DFT results

Within r2SCAN+rVV10, Sn(NMe2)4 adsorbed on hydroxylated bixbyite Y2O3(111), with 3.1 bridging OH per nm² (non-dissociative adsorption, θ = 0.52 nm⁻²) is found to have a shortest N-Y bond length between adsorbate and surface of 2.58 Å, a shortest Sn-O bond length between adsorbate and surface of 2.15 Å, a largest change in tin-nitrogen bond length on adsorption of 0.104 Å, a largest change in carbon-nitrogen bond length on adsorption of 0.025 Å and a largest change in carbon-hydrogen bond length on adsorption of 0.010 Å.